Calculated properties

copper (Cu) (Fm-3m), pair of substitutional Mg and P atoms on the Cu sublattice, 108-site supercell, pair separation 4.40 Å, lattice-site separation 4.37 Å, 2 common host neighbors / r2SCAN / change in the relaxation volume on pairing: 0.4 Å³ / largest displacement of a host atom: 0.06 Å / Bader charge of Mg: 1.53 e / shortest Mg-Cu distance: 2.57 Å / displacement of Mg off the lattice site: 0.01 Å / Bader charge of P: -0.57 e
molybdenum (Mo) (Im-3m), interstitial oxygen atom paired with a substitutional phosphorus atom on the molybdenum site, 108-atom host supercell / r2SCAN / O-P distance (in the most stable configuration found): 1.81 Å
SiF4 adsorbed on the Si-terminated HfSi(210) surface (b < c < a) / RPBE//rev-vdW-DF2 (remark: the same calculation in rev-vdW-DF2 missed its lab check) / adsorption energy (negative if bound): 0.08 eV / formation energy (against HF(g), SiH4(g) and H2(g)): -4.55 eV
hafnium orthosilicate (HfSiO4) (I41/amd), P_Si-N_O associate, charge -2, atom: P with 1 N at 1.56 Å, 2 O at 1.63 Å and 1 Si at 2.29 Å, part of the defect / r2SCAN ΔSCF (remark: such values missed their lab check, which had only other elements) / core-level P 2p binding-energy shift (relative to P on Si's site at charge +1): -4.23 eV / initial-state part of the P 2p shift (relative to P on Si's site at charge +1): -3.68 eV / final-state (screening) part of the P 2p shift (relative to P on Si's site at charge +1): -0.55 eV
molybdenum disilicide (MoSi2) (I4/mmm), free-standing (110) nanofilm (thickness 2.94 nm), 13-atomic-layer slab, ordered F adsorption on the top side at 5.6 × 10¹⁴ atoms/cm², conduction along [1-1-1] at 300 K, site-projected within atomic spheres / r2SCAN / share of the ballistic conductance (on the adsorbed F): 1.0 % / share of the ballistic conductance (layer 1 from the top, Mo/Si): 22.6 % / share of the ballistic conductance (layer 2 from the top, Mo/Si): 5.6 % / share of the ballistic conductance (layer 3 from the top, Mo/Si): 4.5 % / share of the ballistic conductance (layer 4 from the top, Mo/Si): 4.2 % / share of the ballistic conductance (layer 5 from the top, Mo/Si): 3.7 %
baddeleyite (zirconium oxide), O_i-Hf_Zr associate, charge +1, spin 1/2, about C1 symmetry, nucleus: Hf with 8 O at 2.04 to 2.81 Å, part of the defect, 2.81 Å from the atom with the most spin / HSE06 (remark: this charge is never the stable one; the isotropic part lacks core polarization) / isotropic ¹⁷⁷Hf hyperfine coupling a: 5.07 MHz / axial ¹⁷⁷Hf hyperfine coupling b (A∥ = a + 2b): 1.99 MHz
unpassivated GaSb(110) surface, etch step (*Sb)2GaF → the surface without it + GaF(g) (GaF leaving; once the site has reacted with 1 HF), 1.58 nm² surface cell / HSE06-D3(BJ)//r2SCAN+rVV10 (remark: not checked against measurements) / reaction energy (to the separated products): 1.76 eV / desorption energy of the gaseous product: 1.18 eV
amorphous In-Zn mixed oxide with a molar In-to-Zn ratio of 1:2, O atom (bonded to 4 Zn; 3.81 Å from the defect) at interstitial H (charge -1; as a hydroxyl; nearest metals Zn at 2.2 Å, In at 2.5 Å, Zn at 2.5 Å, Zn at 2.6 Å and Zn at 2.7 Å) / HSE06 on r2SCAN geometries (remark: such values missed their lab check; a learned potential made the glass; it may ionize in a larger cell; metals trap two of the electrons, and in HSE06 such forms are almost never as stable as charge +1; includes a lasting rearrangement of the glass) / quadrupole coupling C_Q of ¹⁷O: -2.12 MHz
diamond (carbon), Cr_C, charge state +1, 1 unpaired electron, free-carrier scattering neglected, defect concentration 1 × 10²⁰ cm⁻³ / r2SCAN + T-matrix and Boltzmann transport (remark: this method missed its lab check on dopants that give free carriers; leaves out scattering by the defect's spin or reorientation; rough, as its electronic state depends on the k-points; sensitive to a small gap between the defect's levels) / mean phonon-defect scattering rate from the mass change alone (4 THz): 0.58 ns⁻¹ / mean phonon-defect scattering rate from the mass change alone (6 THz): 4.2 ns⁻¹ / mean phonon-defect scattering rate from the mass change alone (8 THz): 24 ns⁻¹ / mean phonon-defect scattering rate from the mass change alone (12 THz): 360 ns⁻¹ / mean phonon-defect scattering rate from the mass change alone (16 THz): 97 ns⁻¹ / mean phonon-defect scattering rate from the mass change alone (24 THz): 74 ns⁻¹
monoclinic hafnium dioxide (P21/c), Lu_Hf-La_Hf associate, charge -1, spin 1/2, about C1 symmetry, nucleus: Lu with 7 O at 2.13 to 2.47 Å, part of the defect, 2.14 Å from the atom with the most spin / HSE06 (remark: this charge is never the stable one) / net spin on the atom (in its Voronoi cell): -0.005 electrons / net s spin on the atom (in its PAW sphere): -0.002 electrons / net p spin on the atom (in its PAW sphere): -0.001 electrons / net d spin on the atom (in its PAW sphere): -0.009 electrons / net f spin on the atom (in its PAW sphere): 0.005 electrons
CH3CH2O adsorbed on Rh(111) precovered with 1.3 hfac per nm², 1.57 nm² cell, hfac: hexafluoroacetylacetonate / rev-vdW-DF2 (remark: this method missed its lab check on clean surfaces; the clean surface's cell may differ in width) / change in adsorption energy from the clean surface (positive if weaker): -0.24 eV
γ-indium monoselenide, C_i / DD-RSH-CAM (remark: a lower state may be missing; this method missed its lab check) / lowest stable charge: -1 e
amorphous InGaZnO_x (In/Ga/Zn molar ratio 3/1/2), O atom (bonded to 3 In and 1 Zn; 2.88 Å from the defect) at interstitial H (charge -1; as H on metal; nearest metals Zn at 1.7 Å, In at 1.9 Å, In at 2.2 Å, In at 2.8 Å and In at 3.2 Å) / HSE06 on r2SCAN geometries (remark: such values missed their lab check; a learned potential made the glass; usually not the lowest form at this charge) / quadrupole coupling C_Q of ¹⁷O: -3.97 MHz
the aqueous cleavage of the Ge-Ge bond of GeH(GeH3)(OH)-GeH3 (a cluster model of germanium) by NH2O⁻, 3 further explicit waters, etchant at 1 mol/L, associative path / LC-ωPBE-D3(BJ)/SMD//B3LYP-D4 (remark: this method missed its lab check; the vibrations don't confirm a saddle) / Gibbs energy of the second transition state relative to the separated reactants (Ge-Ge breaks, 25 °C): 81.3 kJ/mol
amorphous InGaZnO_x (In/Ga/Zn molar ratio 1/3/6), O atom (bonded to 1 In, 1 Ga and 2 Zn; 2.84 Å from the defect) at an O vacancy (charge 0; the missing O was bonded to 1 In, 1 Ga and 2 Zn; nearest metals Zn at 1.6 Å, Zn at 1.7 Å, In at 2.2 Å, Ga at 2.4 Å and Zn at 2.8 Å) / HSE06 on r2SCAN geometries (remark: such values missed their lab check; a learned potential made the glass; the sign means little, as η is near 1) / quadrupole coupling C_Q of ¹⁷O: 5.16 MHz
Ge(100)-(2×1), with one OH and one H on each dimer, and every OH on the same side of the row, Zn atom (in C2H5Zn; bonded to C, and to 2 O of the surface) of reacted ZnEt2 (split into C2H6OZn (with OH from the slab, on O) and C2H5 (on Ge)), coverage 0.78 per nm² / HSE06 ΔSCF on r2SCAN+rVV10 geometries (remark: its lab check passed, but had no case like this; its calibration, in a metal, may not carry over; other products may be lower) / core-level Zn 2p3/2 binding energy (from the vacuum level of the adsorbate-free surface, calibrated to one measured line): 1026.52 eV
interstitial O atom in the vicinity of the a-Al2O3/a-InGaZnO4 interface, 6.0 Å deep into amorphous InGaZnO4 (interface 2), Q = +2 bonded to 2 O, Q = -2 bonded to 1 Ga + 3 In + 1 Zn / r2SCAN (remark: one site in one model; a metastable level in HSE06; the glass itself may hold the carrier; the defect moves or rebonds away from this site; the same calculation in HSE06 missed its lab check) / transition level above valence band of amorphous InGaZnO4 (0/-1): 1.16 eV
beta-PbF2 (111), reaction Pb* + 2 F* + SiBr4(g) → Pb vacancy + PbFBr(g) + SiFBr3(g) at a top Pb atom (originally bonded to 7 F), 1.35 nm² surface cell / r2SCAN+rVV10 (remark: this method missed its lab check on which materials etch; may include a rearrangement of the surface; the vacancy's form may be peculiar to r2SCAN+rVV10) / overall reaction energy per atom removed: 1.71 eV
zinc-blende GaAs (F-43m), N on As's site next to a vacancy of As, net spin 1 μB at charge 0 and 0 μB at charge -1, in a metastable form at charge 0 / HISS (remark: one charge is never the lowest (negative U); such values missed their lab check) / relaxation energy (charge 0, from the geometry of charge -1): 0.78 eV / relaxation energy (charge -1, from the geometry of charge 0): 0.56 eV
pristine (111) facet of Ni, ordered monolayer of the thiol C12H10S (R-SH → RS* + ½ H2, R = biphenyl-4-yl), coverage 3.85 molecules nm⁻², 2 per surface cell / rev-vdW-DF2 (remark: this kind of calculation missed its lab check) / monolayer thickness (from the uncoated surface's top atom to the molecules', not counting H): 8.7 Å
magnesia (MgO), Ni_Mg, charge +1, spin 1/2, about D4h symmetry, nucleus: Mg with 6 O at 2.07 to 2.31 Å, 4.25 Å from the atom with the most spin, mean of 4 alike / r2SCAN on HSE06 geometries (remark: the isotropic part lacks core polarization) / isotropic ²⁵Mg hyperfine coupling a: -0.55 MHz / axial ²⁵Mg hyperfine coupling b (A∥ = a + 2b): -0.06 MHz
the reactant complex of the gas-phase protolysis Al(CH3)(NH2)2 + NH3 → Al(NH2)3 + CH4, singlet / PBE0-D3(BJ)//ωB97X-D3(BJ) (remark: not checked against measurements) / enthalpy at 298 K relative to the separated reactants: -79.2 kJ/mol
amorphous In-Zn mixed oxide with a molar In-to-Zn ratio of 1:3, O atom (neighbours Zn at 1.95 Å (which has 4 O), Zn at 2.03 Å (5 O), Zn at 2.11 Å (4 O), In at 2.19 Å (5 O); 1.75 Å from the defect) at an O vacancy (charge +2; the missing O was bonded to 1 In and 2 Zn; nearest metals Zn at 2.2 Å, In at 2.2 Å, Zn at 2.2 Å, Zn at 2.5 Å and Zn at 2.8 Å) / LAK with a full core hole on r2SCAN geometries (remark: such values missed their lab check; a learned potential made the glass) / shift of the onset of the O K-edge absorption (relative to the same atom without the defect): 0.03 eV / shift of the centroid of the O K-edge absorption (relative to the same atom without the defect): -0.56 eV
gallium(III) nitride (GaN), V_Ga-Mn_Ga associate, charge +1, spin 2, about C1 symmetry, nucleus: Mn with 4 N at 1.68 to 1.86 Å, part of the defect and with the most spin / HSE06 (remark: a state with opposed spins is lower; the ground state is unsure) / net spin on the atom (in its Voronoi cell): 2.189 electrons / net s spin on the atom (in its PAW sphere): 0.015 electrons / net p spin on the atom (in its PAW sphere): 0.002 electrons / net d spin on the atom (in its PAW sphere): 2.139 electrons